Simulation summary

PBEsol+D3+SOC predicts that a 2D sheet of CdS<sub>3</sub>Si (space group P3m1, No. 156) (2 layers) has a total density of states (TDOS) at E<sub>F</sub> of 0.308 states/eV per atom.
DFT (PBE) predicts that the (001) surface of fcc Fe (space group Fm-3m) (3.5 Å film) (remark: not the ground state) has a total density of states (TDOS) at E<sub>F</sub> of 0.812 states/eV per atom, a spin polarisation near the Fermi level of -32.87 % and a highest spin magnetic moment among all atomic sites of 2.727 μ_B.
DFT (PBEsol) predicts that Mn3Pt (space group P63/mmc) has a total density of states (TDOS) at E<sub>F</sub> of 0.482 states/eV per atom.
DFT (r2SCAN) gives δ′-NTi<sub>2</sub>(001) (8.8 Å film) a total density of states (TDOS) at E<sub>F</sub> of 0.471 states/eV per atom.
DFT (PBEsol) predicts that a (11-20) thin film of C<sub>2</sub>NbSi (about 8 Å thick, with W for the outermost Nb) has a total density of states (TDOS) at E<sub>F</sub> of 0.365 states/eV per atom.
AM05 gives NiSi(010) (space group Pmmn, No. 59) (4.9 Å film) a total density of states (TDOS) at E<sub>F</sub> of 0.503 states/eV per atom.
BLYP predicts that Si<sub>2</sub>Ta(001) (space group I4/mmm, No. 139) (8.2 Å film) has a total density of states (TDOS) at E<sub>F</sub> of 0.401 states/eV per atom.
DFT (PBE) predicts that the (010) surface plane of frohbergite (FeTe<sub>2</sub>) (9.4 Å film) (remark: doubtful) has a total density of states (TDOS) at E<sub>F</sub> of 0.864 states/eV per atom.
DFT (PBEsol) predicts that AlBP<sub>2</sub>(010) (space group Cm, No. 8) (8.3 Å film) has a total density of states (TDOS) at E<sub>F</sub> of 0.361 states/eV per atom.
DFT (PBEsol) predicts that InN<sub>2</sub>Y (space group P4/mmm, No. 123) has a total density of states (TDOS) at E<sub>F</sub> of 0.018 states/eV per atom.
DFT (PBE) predicts that In (space group Im-3m, No. 229) has a total density of states (TDOS) at E<sub>F</sub> of 0.471 states/eV per atom and an average band velocity magnitude at E<sub>F</sub> of 14.47 10⁵ m/s.
DFT (r2SCAN) gives Al<sub>4</sub>AuCu(110) (space group Cmme, No. 67) (8.8 Å film) (remark: doubtful) a total density of states (TDOS) at E<sub>F</sub> of 0.274 states/eV per atom.
DFT (PBEsol) predicts that GeNiPtSi(010) (space group Pmc2<sub>1</sub>, No. 26) (17.9 Å film) has a total density of states (TDOS) at E<sub>F</sub> of 0.467 states/eV per atom.
DFT-LDA predicts that Al<sub>7</sub>Ga(11-20) (space group R-3m, No. 166) (4.1 Å film) has a total density of states (TDOS) at E<sub>F</sub> of 0.432 states/eV per atom.
DFT-LDA gives a sheet of TaSe2 (space group P63/mmc) (3 layers) a total density of states (TDOS) at E<sub>F</sub> of 0.900 states/eV per atom.
optB88-vdW gives a sheet of TaS2 (space group R-3m) (2 layers) a total density of states (TDOS) at E<sub>F</sub> of 0.492 states/eV per atom.